Simulation summary

We ran r2SCAN on an In dangling bond (backed by two P and one O) with Si in place of the In near the interface of HfO2 on In-terminated InP(001) (1.0 Å from interface 2 on the InP side, bottom cation-terminated InP(001) surface in contact with HfO2) (remark: one site in one model; not checked against measurements) and found that its passivation reaction energy (negative if exothermic) exchanging atoms with Si and tetragonal In (Fermi level at mid-gap of InP) is -0.83 eV.